First-principles data

crystal & space group & method & remark & result \\
\hline
HfTiCAs & P63mc & r2SCAN meta-GGA & metallic, and in good metals electrons carry most of the heat & electronic contribution to the thermal conductivity at 300 K (Wiedemann–Franz law) 16 W/(m·K); bulk modulus divided by modulus of rigidity 1.69; v$_l$ 5.96 km/s; transverse wave speed c$_T$ 3.42 km/s; Debye-averaged speed of sound 3.80 km/s; Debye temperature 463 K; κ$_L$,min 1.2 W/(m·K) \\
PdPtSb$_4$ & P2$_1$/c & r2SCAN meta-GGA & - & V$_{zz}$ at the Pd nucleus -2.62 ×10²¹ V/m²; electric field gradient asymmetry η at the palladium nucleus 0.24; Pd quadrupolar coupling magnitude 41.8 MHz; highest Pd NQR frequency 12.4 MHz \\
Pd$_3$InP & P1 & r2SCAN meta-GGA & - & bulk elastic modulus 108 GPa \\
YZn$_3$Ga$_2$ & Immm & r2SCAN meta-GGA & - & optical reflectivity R at 450 nm 65 %; optical reflectivity R at 550 nm 65 %; optical reflectivity R at 633 nm 65 %; optical reflectivity R at 650 nm 64 % \\